Computed values

At the RPBE on r²SCAN geometries level, the recoil ejection of F from the surface of bare p(2×2) buckled-dimer (100) surface of silicon modified by adding 13.5 fluorine atoms per square nanometer (PKA: outermost F with 1 F–Si bond to the surface, direction: outward normal, cell: 1.18 nm², temperature: 0 K) (remark: the same calculation in r2SCAN missed its lab check on differences between elements' cohesive energies) shows an unrelaxed binding energy of F (cost of removal as a neutral atom, all atoms fixed) of 5.50 eV.